DFT results

The (11-20) facet of MgZnO<sub>2</sub> (R3m) (film thickness 4.8 Å) was studied in PBE, where its ionisation energy equals 5.46 eV. The (100) facet of GeSiO<sub>4</sub> (P-42<sub>1</sub>m) (film thickness 4.3 Å) was studied in PBEsol, where its ionisation energy equals 8.68 eV.